With r2SCAN+D3(BJ), we obtain for a neutral interstitial Li atom (Li_{i}) in In6Se5S [P1, no. 1] (36-atom cell, from the pure elements) (remark: doubtful) a formation energy E_f of -0.58 eV.
With DFT-PBEsol, we obtain for Si3Ge [P-4m2] an a-axis length of 3.887 angstrom and a cell length c of 5.496 angstrom.
Calculations on Hf replacing Sn (Hf_{Sn}) in Heusler LiAg2Sn (1 in 8) with DFT-PBE yield a N(E) within ~0.4 eV of EF of 0.296 states/eV per atom.
With HSE06@PBE, we obtain for a neutral O vacancy (V_{O}) (site 3 of 3) in NaLiTaNbO6 [C2, no. 5] (30-atom cell) a computed widest DOS gap near the Fermi level EF of 3.579 eV and a computed highest occupied to lowest unoccupied eigenvalue gap of 2.186 eV.
With DFT (LDA), we obtain for a 2D sheet of Ge2SSe [Pmc21, no. 26] (3 layers) a directionally averaged hole effective mass (harmonic mean) of 0.421 m_0.
With DFT-r2SCAN, we obtain for a slab cut parallel to the (110) plane of LiZnP (about 14 Å thick) a computed energy band gap of 1.42 eV.
Calculations on TiPd2Zn [P4/mmm, no. 123] with AM05 (remark: doubtful: it includes the strain energy of another functional's geometry) yield a heat of formation of -0.55 eV per atom.
Calculations on Fe substituting for Al (next to 9 Al and 4 Rh) in RhCuAl6 [P4/mmm] (1 in 24) with DFT-r2SCAN yield a spin polarization ratio near the Fermi energy of -1.92 %, a total spin moment per cell of 3.092 Bohr magnetons and a maximum local spin moment of 2.886 Bohr magnetons.